gamma′-Co3Al / LDA / mean density of states in a window of roughly ±0.4 eV centred on EF 1.435 states/eV per atom / spin polarization ratio near the Fermi energy -79.32 % / maximum local spin moment 1.346 Bohr magnetons
ZnCd2Ge3As6 (C2) / HSE06 / mean density of states in a window of roughly ±0.4 eV centred on EF 0.071 states/eV per atom / ΔH_mix relative to ZnGeAs2 (P-4m2) and CdGeAs2 (P-4m2) 6.829 meV/atom
HfTa2C3 (hafnium tantalum carbide) (P-3m1, trigonal) / r2SCAN (remark: doubtful) / mean density of states in a window of roughly ±0.4 eV centred on EF 0.246 states/eV per atom
La3YLu2Sb3Bi3 (Cm, monoclinic) / r2SCAN / mean density of states in a window of roughly ±0.4 eV centred on EF 0.126 states/eV per atom / frequency of the highest optical mode at Γ in the computed cell 153.5 1/cm / ΔH_mix relative to LaYSbBi (R3m) and LaLuSbBi (R3m) 1.146 meV/atom
Mn6Ga2SnSi3 (manganese gallium tin silicide) (Cmmm, orthorhombic) / r2SCAN (remark: doubtful: it relaxed to a cell whose proportions differ from the given one's by over 8%) / mean density of states in a window of roughly ±0.4 eV centred on EF 0.542 states/eV per atom / spin polarization ratio near the Fermi energy 4.00 % / arithmetic mean of the Voigt and Reuss shear moduli 50.31 GPa / Young's modulus E in the Hill approximation 120.8 GPa / frequency of the highest optical mode at Γ in the computed cell 334.2 1/cm / maximum local spin moment 3.084 Bohr magnetons
SrCaSb4 (strontium calcium antimonide) (P-1, triclinic), -1% biaxial strain parallel to (001) / PBEsol / mean density of states in a window of roughly ±0.4 eV centred on EF 0.322 states/eV per atom / strain energy 1.689 meV/atom / mean in-plane stress σ∥ (positive = tensile) -0.936 GPa
NbMoVCrC2 (P4mm, tetragonal) / AM05 / mean density of states in a window of roughly ±0.4 eV centred on EF 0.610 states/eV per atom
Ag2PbSTe2 (Cmc21), on the lattice of Ag2GeSTe2 / SCAN+rVV10 / mean density of states in a window of roughly ±0.4 eV centred on EF 0.404 states/eV per atom
TiMo2 intermetallic (Fd-3m, cubic) / PBEsol / mean density of states in a window of roughly ±0.4 eV centred on EF 0.683 states/eV per atom / arithmetic mean of the Voigt and Reuss shear moduli 67.14 GPa / Young's modulus E in the Hill approximation 181.9 GPa / elastic stiffness c11 280.5 GPa / elastic stiffness c12 172.4 GPa / elastic stiffness c44 77.60 GPa
Mg2LaYPd2Si4 (C222, orthorhombic) / LAK / mean density of states in a window of roughly ±0.4 eV centred on EF 0.234 states/eV per atom
In4NAs3 (Pmm2, orthorhombic) / GAM / mean density of states in a window of roughly ±0.4 eV centred on EF 0.080 states/eV per atom
YTe2 (P4/nmm) / HSE06 (remark: doubtful) / mean density of states in a window of roughly ±0.4 eV centred on EF 0.140 states/eV per atom